Simulation summary

With r²SCAN, we obtain for monoclinic Li$_4$FeNbSi$_2$O$_9$(O$_2$) (space group Pm, #6) a mass density of 3.38 g cm⁻³ and an E$_{coh}$ of 5.43 eV/atom.

With r2SCAN+rVV10, we obtain for monoclinic RhGa$_3$P$_2$ (space group C2/m, #12) a mass density of 5.72 g cm⁻³, a ΔE vs. competing phases of 73 meV atom⁻¹, an E$_{coh}$ of 4.19 eV/atom and a total density of states (TDOS) at E$_F$ of 0.09 per eV per atom.

With r²SCAN, we obtain for triclinic Ga$_2$RuO$_5$ (space group P-1, #2) a mass density of 5.93 g cm⁻³, a ΔE vs. competing phases of 114 meV atom⁻¹ and an E$_{coh}$ of 4.91 eV/atom.

With r²SCAN, we obtain for AlGe4 (space group Pmma) a mass density of 4.88 g cm⁻³, a ΔE vs. competing phases of 34 meV atom⁻¹, an E$_{coh}$ of 3.79 eV/atom and a total density of states (TDOS) at E$_F$ of 0.11 per eV per atom.